DFT results

[PET-OMAD-S+D3(BJ) (machine-learned potential)] Mg2CaCl6 in C2/m: GH = 13.59 GPa, VRH Young's modulus = 34.38 GPa, Poisson's ratio (Voigt–Reuss–Hill average) = 0.265
[SCAN] SnSi2 in I4/mmm, #139 (remark: doubtful: it includes the strain energy of another functional's geometry): E_form = 0.57 eV/atom
[DFT-r2SCAN] KWN2F in P4/mmm, #123: density of states within about 0.2 eV of the Fermi energy = 0.289 states/eV per atom
[DFT-r2SCAN] ordered Ga0.75Al0.25As in P3m1, #156, +3.6% uniaxial strain along [0001], other dimensions held: E(ε) − E(0) = 13.92 meV/atom, applied uniaxial stress (σ > 0 for tension) = 5.362 GPa
[vdW-DF-cx] ZrBr in R-3m, +2.4% biaxial strain in the (0001) plane, other dimensions held: mean magnitude of the group velocity on the Fermi surface = 1.596 10⁵ m/s, E(ε) − E(0) = 13.07 meV/atom, mean biaxial stress (tension positive) = 3.431 GPa
[DFT-PBE] Mg2Cd3SeTe4 in Cm, #8, on the lattice of Mg2Zn3SeTe4: electron band mass = 0.12 m_e
[DFT-PBEsol] AsFe2SbO6 in R3m, #160 (remark: not the ground state): calculated bandgap energy = 0.17 eV
[DFT-r2SCAN] AgSn2Sb2 in P-3m1, #164, at 2 GPa: density of states within about 0.2 eV of the Fermi energy = 0.482 states/eV per atom